Computed values

Calculations on the (010) surface of Ba2SrTaO6 in C2/m (12.1 Å film) with DFT-HSE06 (remark: doubtful: it includes the strain energy of another functional's geometry) yield a surface energy σ of 0.84 J/m^2.